DFT (r2SCAN) run on LaCu2Si2 (I4/mmm), neutral Si vacancy, Si-rich finished: formation energy = 2.4 eV
hybrid DFT (HSE06) run on rhombohedral CsGdS2 (10-14) (R-3m), outermost layer S, subsurface CsGd, from the bulk band edges finished: ionization potential = 5.0 eV
DFT (r2SCAN) run on alpha-aluminum oxide (R-3c), Al-site vacancy adjacent to an interstitial H atom finished: transition level above valence band (0/-1) = 0.74 eV, transition level above valence band (-1/-2) = 1.17 eV
DFT (r2SCAN) run on tetragonal Nb3Si2 (100) (P4/mbm), outermost layer half a layer of Nb, subsurface Si finished: outer atoms move out from slab middle (Nb) = -0.21 Å